β-AlLi<sub>5</sub>O<sub>4</sub> by DFT (r2SCAN) => K<sub>0</sub> 87 GPa
GaCdSbS (R3m, #160) by r2SCAN+rVV10 => K<sub>0</sub> 58 GPa
monoclinic ScSr<sub>2</sub>SbO<sub>6</sub> by r2SCAN+rVV10 => K<sub>0</sub> 163 GPa
CsTl4Sb2 (R-3m) by r2SCAN+rVV10 => K<sub>0</sub> 18 GPa
HfY<sub>4</sub>N<sub>5</sub> (C2/m, #12) by DFT (r2SCAN) => K<sub>0</sub> 187 GPa
FeNiS<sub>4</sub> (P2<sub>1</sub>/c, #14) by DFT (r2SCAN) => K<sub>0</sub> 116 GPa
NiHfY (Cmcm, #63) by r2SCAN+rVV10 => K<sub>0</sub> 84 GPa
YNiF5 (C2/c) by r2SCAN+U => K<sub>0</sub> 100 GPa
SbTeSe<sub>3</sub> (P2<sub>1</sub>/m, #11) by r2SCAN+rVV10 => K<sub>0</sub> 29 GPa
NbBa<sub>3</sub>O<sub>6</sub> (P1, #1) by DFT (r2SCAN) => K<sub>0</sub> 83 GPa
Ge2Se3 (R-3m) by r2SCAN+D4 => K<sub>0</sub> 37 GPa
LiTiIrAl (F-43m) by DFT (r2SCAN) => K<sub>0</sub> 153 GPa